First-principles data

rMS-RPBEl run on AuSrSbSe3 (space group P21/m), (010) surface plane, 6.0 Å film finished: electron affinity = 3.60 eV
r2SCAN+SOC run on Au2Ag7 (space group P-62m), Pt substituting for Ag (11-fold site), 1 in 21 finished: density of states within about 0.4 eV of the Fermi energy = 0.281 states/eV per atom
PET-OMAD-S (machine-learned potential) run on CaGe2 (calcium digermanide) (space group P-3m1), point defect V_Ge^{0} (site 3 of 4), 36-atom cell, Ge-rich finished: E_f = 2.19 eV
hybrid DFT (HSE06) run on Zr5Mo (space group P4/mmm), (101) surface, 6.4 Å film finished: calculated band-gap energy = 0.00 eV
r2SCAN+D3(BJ) run on MgAl2O4 (magnesium aluminate) (space group Cmcm), point defect Ru_Al, 1 in 12 finished: total magnetic moment per cell = 1 μ_B, largest atomic spin magnetic moment = 0.674 μ_B
vdW-DF3-opt1 run on AlZnCuNi (space group F-43m), (110) surface plane, 8.2 Å film finished: work function φ = 4.88 eV
DFT-PBEsol run on In5NP3As (space group R3m), (11-20) surface plane, 4.1 Å film finished: E_surf = 0.44 J m⁻²
DFT-PBEsol run on CuNi8Co4 (space group C2/m), (100) surface plane, 11.6 Å film finished: density of states within about 0.2 eV of the Fermi energy = 1.261 states/eV per atom, spin polarization near the Fermi level = -74.63 %, largest atomic spin magnetic moment = 1.972 μ_B